First-principles data

Formula, Space group, Case, Method, Remark, Result
orthorhombic HfO2, "Pca2_1, No. 29", rhenium substituting for hafnium, r2SCAN with HSE06 band edges, "spin-orbit coupling matters here, and is left out; less sure for a partly filled d or f shell; an unsure finite-size correction; the host's gap may be too narrow", (3-/5-) level relative to the valence band maximum 5.08 eV; (3-/5-) level's depth below the conduction band minimum 1.00 eV
B-doped silica glass with B/Si = 4/15 (simulated as Si30B8O72), -, "one N2 molecule, at one cell's bottleneck, in a ring of 9 Si, 1 B and 10 O atoms, centred 1.98 Å from the nearest atom of the undisturbed glass, closest contact N to B 2.50 Å, at the transition state", r2SCAN+rVV10, the glass is a bond-switching model, "ω_harm of the guest (highest mode, fixed host) 2490 1/cm; 2nd largest harmonic wavenumber of the guest species with the host immobilized 270 1/cm; 3rd largest harmonic wavenumber of the guest species with the host immobilized 220 1/cm; 4th highest guest harmonic frequency in the frozen-host approximation 140 1/cm; 5th highest guest harmonic frequency in the frozen-host approximation 120 1/cm"
4H-SiC, P63mc, "Cl on C's site next to N on C's site, 4H polytype, charge +1, spin 1/2, on the hexagonal site of C and the hexagonal site of C, about C1 symmetry, nucleus: C with 4 Si at 1.87 to 1.90 Å, 4.41 Å from the atom with the most spin", HSE, -, "A_iso(¹³C) 23.5 MHz; dipolar part of the ¹³C hyperfine interaction, (A∥ − A_iso)/2 1.42 MHz; spin-up minus spin-down electron count in the atom's Voronoi cell 0.015 electrons; net s-electron spin within the atom's projector augmented-wave sphere 0.003 electrons; spin-up minus spin-down p occupation in the atom's PAW sphere 0.007 electrons"
HfO4Zr, "Pc, No. 7", "carbon substituting for oxygen adjacent to lanthanum substituting for hafnium, polar orthorhombic phase, Hf and Zr in alternate (001) planes, charge +1, on the O site with 2 Hf at 2.12 to 2.24 Å and 2 Zr at 2.15 to 2.26 Å", r²SCAN, such values missed their lab check, "initial-state O 1s BE shift vs. pristine bulk (one atom, 4.6 Å from defect center) 0.41 eV; initial-state O 1s BE shift vs. pristine bulk (one atom, 5.0 Å from defect center) 0.43 eV"
"2H-MoS2:As (P63/mmc, [As] = 5.8×10²⁰ cm⁻³, 1.56% of S sites)", -, "bulk layered crystal, periodic array of neutral dopants, at the undoped r2SCAN+rVV10 lattice, no spin-orbit coupling", TASK on r2SCAN+rVV10 geometries, the same calculation in HSE06 missed its lab check, optical effective mass of the undoped host with the same number of holes in a jellium background 0.813 m_e; unscreened plasma energy of the pristine host with as many holes and a uniform compensating background charge 0.989 eV
an extra Ag atom in phosphosilicate glass with one P to eight Si, -, "charge 0, mean over cells", r²SCAN, the glass is a bond-switching model, Bader net charge qB of Ag at the initial site of the migration path 0.12 e; initial-state total magnetic moment for migration 1 Bohr magnetons; nearest-neighbor distance of Ag in the initial state of migration 2.89 angstrom; strain energy of the glass in the initial state of migration 0.01 eV
"In-Ga-Zn oxide (amorphous, 2:1:2 metal atomic ratio)", -, "O atom (bonded to 1 Ga and 3 Zn; 2.88 Å from the defect) at an O vacancy with one H 3.2 Å away (charge -1; as H on metal; the missing O was bonded to 1 In, 1 Ga and 2 Zn; the metals nearest to the vacant site are Ga at 1.5 Å, In at 1.9 Å, Zn at 2.2 Å, In at 3.0 Å and In at 3.6 Å)", r²SCAN, "not checked against measurements; a learned potential made the glass; metals trap two of the electrons, and in HSE06 such forms are almost never as stable as charge +1; without the cell's charged background, about 0.2 eV higher per unit of positive charge; with the core hole its sign may differ", "ΔEB(O 1s, initial state) with respect to the pristine-film O average 0.34 eV; initial-state O 1s core-level shift (CLS) from the same atom's binding energy in the pristine structure 0.11 eV"
"Si0.5Ge0.5(100)-(2×1) surface, each dimer atom capped by one H", -, "etch step F2(g) → 2 F (together on the site's own Si), with the surface's Ge-Si and Si-H parted, and Ge-H formed (the first reaction of F2 near the Si-Ge dimer bond of (*Ge)2(*GeH)SiH), near the site: one Ge atom starts bonded to H at 1.54, Si at 2.40, Si at 2.41, Si at 2.44 Å, 1.22 nm² cell", r2SCAN+rVV10, not checked against measurements; one random arrangement of the alloy; other bonds change too, E(product) − E(separated reactants) -7.38 eV